First-principles data

* monoclinic HfTiSe4 (space group P2/m): optB88-vdW DOS near EF (about ±0.2 eV) 0.167 states/eV per atom